Simulation summary

Q: What does TASK on r2SCAN geometries give for Pmc21 MgZnO2 doped with 2.6×10^21 cm^-3 In on Zn sites (12.5% substitution) (ordered alloy, periodic array of neutral dopants, at the undoped r2SCAN lattice, no spin-orbit coupling) (remark: not checked against measurements)?
A: The Fermi level above the conduction band edge (undoped host with as many electrons in jellium) is 1.511 eV.

Q: What does TASK on r2SCAN geometries give for Pmc21 MgZnO2 doped with 2.6×10^21 cm^-3 Al on Mg sites (12.5% substitution) (ordered alloy, periodic array of neutral dopants, at the undoped r2SCAN lattice, no spin-orbit coupling) (remark: not checked against measurements)?
A: The Fermi level above the conduction band edge (undoped host with as many electrons in jellium) is 1.511 eV.

Task: estimate the HSE06 on r2SCAN geometries result for BP:S (F-43m, [S] = 1.3×10²¹ cm⁻³, 3.12% of the P sublattice) (periodic array of neutral dopants, at the undoped r2SCAN lattice, no spin-orbit coupling) (remark: not checked against measurements).
Answer: Fermi level above the conduction band edge (undoped host with as many electrons in jellium) 0.312 eV

Q: What does LAK on r2SCAN geometries give for Pmc2₁ MgZnO2 with an Mo-for-Mg substitution level of 3.12% (6.6×10²⁰ cm⁻³) (ordered alloy, periodic array of neutral dopants, at the undoped r2SCAN lattice, site symmetry 1, no spin-orbit coupling) (remark: not checked against measurements; another form is close in energy, and other methods may prefer it)?
A: The Fermi level above the conduction band edge (undoped host with as many electrons in rigid bands) is 0.740 eV and the density of states at the Fermi level (undoped host with as many electrons in rigid bands) is 1.6e+21 per eV per cm³.

Task: estimate the TASK on r2SCAN geometries result for BP (F-43m) with Sn on 6.25% of the B sites (2.7×10²¹ cm⁻³) (periodic array of neutral dopants, at the undoped r2SCAN lattice, no spin-orbit coupling) (remark: not checked against measurements).
Answer: Fermi level above the conduction band edge (undoped host with as many electrons in jellium) 0.500 eV

Task: estimate the TASK on r2SCAN geometries result for β-Ga2O3 (C2/m) with Ta on 4.17% of the Ga sites (1.6×10²¹ cm⁻³) (periodic array of neutral dopants, site beside 6 O, at the undoped r2SCAN lattice, site symmetry m, no spin-orbit coupling) (remark: not checked against measurements; dopant states pin the Fermi level, so the carrier count is an estimate).
Answer: Fermi level above the conduction band edge (undoped host with as many electrons in rigid bands) 1.088 eV and density of states at the Fermi level (undoped host with as many electrons in rigid bands) 2e+21 per eV per cm³